{"formula": "oxygen interstitial (O_i) in a-In-Ga-Zn-O with In:Ga:Zn = 2:1:2", "case": "charge 0, as a peroxide ion, with O bonded to Ga at 1.88 Å, In at 2.24 Å, and O bonded to In at 2.19 Å, In at 2.24 Å", "xc": "DFT-r2SCAN", "remark": "a learned potential made the glass", "d(O–O) [Å]": 1.493, "highest defect-mode frequency in the harmonic, fixed-host approximation [cm^-1]": 864, "average Bader charge of those O atoms [e]": -0.70}